{"formula": "gaseous MoOS2", "case": "name: oxodisulfidomolybdenum", "xc": "ωB97X-D3(BJ)", "q_Hirshfeld(Mo) [e]": 0.79, "q_Hirshfeld(O) [e]": -0.32, "Hirshfeld charge on each S atom [e]": -0.24}